DFT results

When a C atom (in C6H17HfN2O2; bonded to 2 H, N and C; one of 2 alike) of the adsorbed product of the step O-Hf(NEtMe)3* + H2O2 → O-Hf(NEtMe)2(OOH)* + HNEtMe (earlier: Hf(NEtMe)4 binds at O-H and loses NEtMe as HNEtMe) on α-cristobalite SiO2(101) with 4.9 Q³ silanols/nm² (surface concentration Γ = 0.61 nm⁻²) is calculated with r2SCAN ΔSCF on r2SCAN+rVV10 geometries (remark: not checked against measurements; the product may have lower forms), the core-level C 1s binding-energy shift (relative to C bonded to 2 H, N and C in gaseous Hf(NEtMe)4) is -0.20 eV, the initial-state part of the C 1s shift (relative to C bonded to 2 H, N and C in gaseous Hf(NEtMe)4) is 0.32 eV and the final-state (screening) part of the C 1s shift (relative to C bonded to 2 H, N and C in gaseous Hf(NEtMe)4) is -0.52 eV.